DFT results

V2CuSn [P4/mmm] by r2SCAN => Cu quadrupolar coupling constant C_Q (absolute value) 26.5 MHz, frequency of the uppermost Cu NQR line 13.3 MHz, zz component of the Sn electric-field-gradient tensor in its principal axis system -11.0 ×10²¹ V/m², asymmetry parameter η of the Sn EFG tensor 0.00
intermetallic CuIn [Cmcm, orthorhombic] by r2SCAN => In quadrupolar coupling constant C_Q (absolute value) 96.3 MHz, frequency of the uppermost In NQR line 15.7 MHz
niobium aluminum antimonide (Nb4AlSb2) [I4/mcm, tetragonal] by r2SCAN => Al quadrupolar coupling constant C_Q (absolute value) 3.19 MHz, frequency of the uppermost Al NQR line 0.956 MHz, zz component of the Sb electric-field-gradient tensor in its principal axis system 6.88 ×10²¹ V/m², asymmetry parameter η of the Sb EFG tensor 0.46, Sb quadrupolar coupling constant C_Q (absolute value) 90.4 MHz, frequency of the uppermost Sb NQR line 26.1 MHz
lanthanum bismuth fluoride (La2BiF11) [Ibam, orthorhombic] by r2SCAN => Bi quadrupolar coupling constant C_Q (absolute value) 143 MHz, frequency of the uppermost Bi NQR line 23.8 MHz
Rb6I2BrCl2 [C2/m, monoclinic] by r2SCAN+rVV10 => Br quadrupolar coupling constant C_Q (absolute value) 15.2 MHz, frequency of the uppermost Br NQR line 8.34 MHz, zz component of the Cl electric-field-gradient tensor in its principal axis system -0.59 ×10²¹ V/m², asymmetry parameter η of the Cl EFG tensor 0.53, Cl quadrupolar coupling constant C_Q (absolute value) 1.17 MHz, frequency of the uppermost Cl NQR line 0.611 MHz
KBe4P3 [P4/mmm] by r2SCAN => Be quadrupolar coupling constant C_Q (absolute value) 0.584 MHz, frequency of the uppermost Be NQR line 0.307 MHz
ordered K0.5Na0.5OH [I4/mcm, tetragonal] by r2SCAN => Na quadrupolar coupling constant C_Q (absolute value) 3.25 MHz, frequency of the uppermost Na NQR line 1.62 MHz, zz component of the O electric-field-gradient tensor in its principal axis system 14.1 ×10²¹ V/m², asymmetry parameter η of the O EFG tensor 0.02, O quadrupolar coupling constant C_Q (absolute value) 8.73 MHz, frequency of the uppermost O NQR line 2.62 MHz
intermetallic Zn6Ga8Al [P-31m, trigonal] by r2SCAN => Al quadrupolar coupling constant C_Q (absolute value) 5.51 MHz, frequency of the uppermost Al NQR line 1.65 MHz